PBEsol ΔSCF on HSE06 geometries predicts that a Hf atom (bonded to 7 O at 2.03 to 2.28 Å; 6.4 Å into the orthorhombic HfO2 from the interface) in a stack of amorphous Al2O3 with an orthorhombic HfO2(100) overlayer (remark: atoms' shifts narrowly missed their lab check; one small model of the interface; the frozen core made Hf's shifts 21% too large in test molecules) has a Hf 4f core-level shift (CLS) from the average BE inside the orthorhombic HfO2 layer of 0.04 eV, an initial-state part of the Hf 4f shift (relative to the mean line inside the orthorhombic HfO2) of 0.04 eV and a final-state (screening) part of the Hf 4f shift (relative to the mean line inside the orthorhombic HfO2) of 0.00 eV.
PBEsol ΔSCF on HSE06 geometries gives a Hf atom (bonded to 6 O at 2.11 to 2.34 Å; 2.0 Å from the defect's centre; 4.0 Å into the orthorhombic Hf0.5Zr0.5O2 from the interface) at an O vacancy (charge 0; 3.0 Å into the orthorhombic Hf0.5Zr0.5O2 from the interface) in a stack of amorphous SiO2 with an orthorhombic Hf0.5Zr0.5O2(100) overlayer (remark: atoms' shifts narrowly missed their lab check; one small model of the interface; the alloy is an ordered stand-in; the frozen core made Hf's shifts 21% too large in test molecules) a Hf 4f CLS vs. the same atom with the defect absent of -0.36 eV, a Hf 4f core-level shift in the initial-state approximation, with respect to the same atom in the absence of the defect of 0.10 eV and a Hf 4f chemical shift due to final-state effects, relative to the same atom in the defect-free system of -0.46 eV.
r²SCAN ΔSCF gives a Hf atom (bonded to 6 O at 2.04 to 2.31 Å; 2.7 Å into the monoclinic HfO2(010) from the electrode's outer plane) in a stack of Mo(110)/m-HfO2(010)/Mo(110) stack with 5.6 extra O atoms per nm² (remark: atoms' shifts narrowly missed their lab check; one small model of the interface; a final state screened by an electron from the metal, up to 1 eV under the poorly screened one; the shift's zero is unsure by a few tenths of an eV; the frozen core made Hf's shifts 21% too large in test molecules) a Hf 4f core-level shift with respect to the mean binding energy 3–5.5 Å from the metal in m-HfO2(010) of -0.71 eV.
r²SCAN ΔSCF gives the O_{i}–O_{i} complex in ordered Hf0.5Zr0.5O2 (Pc) (polar orthorhombic phase, Hf and Zr in alternate (001) planes, charge 0, on the O site with 2 Zr at 2.04 to 2.16 Å and 1 Hf at 2.13 Å, atom: Hf with 8 O at 2.04 to 2.66 Å, 2.7 Å from the defect) (remark: such values missed their lab check, which had only other elements; the frozen core may make Hf's shifts 10 to 20% too large) a Hf 4f core-level binding energy shift from the defect-free crystal of 0.04 eV, an initial-state contribution to the Hf 4f core-level shift relative to the perfect crystal of 0.07 eV and a final-state relaxation contribution to the Hf 4f BE shift from the perfect-lattice value of -0.03 eV.
PBEsol ΔSCF on r²SCAN geometries gives Ti on Hf's site next to interstitial O in monoclinic HfO2 (P21/c) (charge 0, on the O site with 3 Hf at 2.04 to 2.14 Å, atom: Hf with 8 O at 2.06 to 2.27 Å, 2.2 Å from the defect) (remark: such values missed their lab check, which had only other elements; the frozen core may make Hf's shifts 10 to 20% too large) a Hf 4f core-level binding energy shift from the defect-free crystal of 0.20 eV.
LAK ΔSCF on r²SCAN geometries gives a Hf atom (bonded to 7 O at 2.07 to 2.36 Å; 2.9 Å from the defect's centre; 2.7 Å into the amorphous HfO2 from the electrode's outer plane) at O on N's site (in the electrode's outer plane) in a stack of metal-insulator-metal stack (amorphous HfO2, TiN(001) electrodes, O excess of 5.2 atoms/nm²) (remark: atoms' shifts narrowly missed their lab check; one small model of the interface; the stack has a lower, rebuilt form; the shift's zero is unsure by a few tenths of an eV; the frozen core made Hf's shifts 21% too large in test molecules) a Hf 4f core-level shift (CLS) referenced to the average binding energy 3 to 5.5 Å from the metal in amorphous HfO2 with the defect absent of 0.32 eV.
r²SCAN ΔSCF on HSE06 geometries predicts that a Hf atom (bonded to 7 O at 2.06 to 2.23 Å; 5.6 Å into the amorphous HfO2 from the interface) in a stack of HfO2-covered Ge(001) (remark: atoms' shifts narrowly missed their lab check; one small model of the interface; the frozen core made Hf's shifts 21% too large in test molecules) has a Hf 4f BE shift (reference: mean peak position inside the amorphous HfO2 film) of 0.03 eV.
HSE06 ΔSCF on HSE06+D3(BJ) geometries predicts that a Hf atom (bonded to 5 O at 1.99 to 2.13 Å; 2.1 Å into the amorphous HfO2 from the interface) in a stack of amorphous HfO2 on monolayer WS2 (remark: atoms' shifts narrowly missed their lab check; one small model of the interface; the frozen core made Hf's shifts 21% too large in test molecules) has a Hf 4f BE shift (reference: mean peak position inside the amorphous HfO2 film) of -0.37 eV.